DFT results

Calculations on a bilayer of α-In2Se3-type In2S3 (fourfold side up) on α-In2Se3-type In2S3 (fourfold side down) midway between AbBcA BaCcB and AbBcA CbAaC stacking (under a vertical pressure of 2 GPa, sites lettered from the bottom, anions in capitals) with optB86b-vdW (remark: not checked against measurements; a layer's own planes slip at some shifts, so it may keep its form only by symmetry) yield an energy (enthalpy) relative to AbBcA BaCcB stacking of 44.55 meV per unit cell and an interlayer distance between facing atomic planes of 2.753 Å.